First-principles data

| Crystal | Space group | Functional | K_0 [GPa] |
|---|---|---|---|
| ZnNi₅Sc₄ | P4/mmm | PBEsol | 125 |